(2×1) Si(100) with one fluorine atom chemisorbed on each atom of the surface dimers, etch step (*Si)2(*SiF)Si• + NF3(g) → (*Si)2(*SiF)SiF + NF2(g) (the dangling bond taking F from NF3), 1.18 nm² cell by transition-state theory on r2SCAN+rVV10 (remark: this method missed its lab check on barriers; semilocal DFT tends to lower or remove radicals' barriers) -> log10 of the rate of crossing the barrier in s⁻¹ (from the gas at 1 Torr, per free site, 25 °C) 3.2, log10 of the rate of crossing the barrier in s⁻¹ (from the gas at 1 Torr, per free site, 250 °C) 3.1, log10 of the rate of crossing the barrier in s⁻¹ (from the gas at 1 Torr, per free site, 600 °C) 3.3, log10 of the rate constant of crossing the barrier in s⁻¹ (from the adsorbed state, 25 °C) 9.9, log10 of the rate constant of crossing the barrier in s⁻¹ (from the adsorbed state, 250 °C) 11.2, log10 of the rate constant of crossing the barrier in s⁻¹ (from the adsorbed state, 600 °C) 12.0
amorphous SiO2 with a surface OH concentration of 4.1 × 10¹⁴ cm⁻², etch step (*O)2SiCl2 + HCl(g) → (*O)SiCl3 + *OH (HCl breaking the Si-O back bond; once the site has reacted with 1 HCl), at the Si that starts bonded to O at 1.60, O at 1.61, Cl at 2.03 and Cl at 2.04 Å, whose 1.61 Å bond breaks, 1.45 nm² cell by transition-state theory on HSE06-D3(BJ)//r2SCAN+rVV10 (remark: r2SCAN+rVV10 missed its lab check on barriers; one patch of a glass that a learned potential made; one site of one small amorphous model; the surface is metastable, as it has a lower form) -> log10 of the rate of crossing the barrier in s⁻¹ (from the gas at 1 Torr, per free site, 25 °C) -15.9, log10 of the rate of crossing the barrier in s⁻¹ (from the gas at 1 Torr, per free site, 250 °C) -8.2, log10 of the rate of crossing the barrier in s⁻¹ (from the gas at 1 Torr, per free site, 600 °C) -4.0, log10 of the rate constant of crossing the barrier in s⁻¹ (from the adsorbed state, 25 °C) -13.0, log10 of the rate constant of crossing the barrier in s⁻¹ (from the adsorbed state, 250 °C) -2.4, log10 of the rate constant of crossing the barrier in s⁻¹ (from the adsorbed state, 600 °C) 3.2